With r2SCAN+U+rVV10, we obtain for orthorhombic CuSrO2 a shear modulus of 49 GPa and a Young's modulus of 127 GPa. Calculations on DyAg2Al2 intermetallic [No. 129] with r²SCAN (remark: 4f moments left out) yield a net magnetic moment of 0.00 μB/atom.